Calculated properties

[DFT (r2SCAN)] monolayer of MoS2, then modified (S replaced by 2 O: 5.7 per nm²), recoil ejection of SO2 from the surface, kick along the outward normal to the group SO2 as a whole, which has 2 S-O bonds to the surface and whose S lies 0.71 Å below the highest atom, 1.40 nm² cell at 0 K (remark: on a coarse k-mesh that may miss the band edges): theoretical slab band gap before the recoil = 1.00 eV
[DFT (r2SCAN)] Si(100)-(2×1):H surface (initially one H per dimer atom) with HCl added at a coverage of 5.1 nm⁻², recoil ejection of Cl from the surface, kick along the outward normal to the Cl atom, which has 1 Cl-Si bond to the surface and is outermost, 1.18 nm² cell at 0 K (remark: on a coarse k-mesh that may miss the band edges): theoretical slab band gap before the recoil = 1.92 eV
[DFT (r2SCAN)] initially bare MgO(100), then modified (O replaced by 2 F: 5.7 per nm²), recoil ejection of MgF from the surface, kick along the outward normal to the group MgF as a whole with ligands that it shared with its neighbours, which has 1 Mg-O, 3 Mg-F and 2 F-Mg bonds to the surface and whose Mg lies 0.16 Å below the highest atom, 1.41 nm² cell at 0 K (remark: on a coarse k-mesh that may miss the band edges): theoretical slab band gap before the recoil = 4.00 eV
[DFT (r2SCAN)] SiO2(101) (α-cristobalite) with OCH3 at 4.9 per nm², recoil ejection of O from the surface, kick along the outward normal to the O atom, which has 2 O-Si bonds to the surface and lies 3.31 Å below the highest atom, 1.63 nm² cell at 0 K (remark: on a coarse k-mesh that may miss the band edges): theoretical slab band gap before the recoil = 6.32 eV